DFT results

DFT-HSE06 gives Ni3Sn-type LaAl3 (P63/mmc, no. 194) (after r2SCAN structural relaxation) a (ρ₀λ)_a, constant mean free path of 38.3 ×10⁻¹⁶ Ω m², a ρ₀λ product along c (constant mean free path approximation) of 12.7 ×10⁻¹⁶ Ω m² and a resistivity times electron mean free path (same λ for all states, from the directional mean of the conductivity) of 22.9 ×10⁻¹⁶ Ω m². DFT-PBEsol gives lanthanum telluride (La2Te5) (Cmcm, no. 63) (after r2SCAN structural relaxation, unit cell with a < c < b) (remark: without dispersion, so weakly bound layers or chains may lie too far apart) a (ρ₀λ)_a, constant mean free path of 16.4 ×10⁻¹⁶ Ω m², a ρ₀λ product along b (constant mean free path approximation) of 37600 ×10⁻¹⁶ Ω m², a ρ₀λ product along c (constant mean free path approximation) of 16.4 ×10⁻¹⁶ Ω m² and a resistivity times electron mean free path (same λ for all states, from the directional mean of the conductivity) of 24.7 ×10⁻¹⁶ Ω m².